crystal & functional & remark & result \\
\hline
Σ11 (332)[1-10] symmetric tilt grain boundary in CsCl-type NiAl & r²SCAN & not checked against measurements & grain boundary energy 0.906 J/m²; excess volume per area 0.33 Å \\
(30-31) symmetric tilt boundary about the [1-210] axis in hexagonal close-packed Ru & RPBE & the same calculation in r2SCAN missed its lab check; a lower structure may exist; may depend on the cell's size & grain boundary energy 1.577 J/m² \\
Σ33(441)[1-10] STGB in an fcc gold bicrystal & GGA-PBEsol & the same calculation in r2SCAN missed its lab check & grain boundary energy 0.480 J/m² \\
the Σ43 (335)[1-10] symmetric tilt grain boundary in bcc W & GGA-PBEsol & the same calculation in r2SCAN missed its lab check & grain boundary energy 2.031 J/m² \\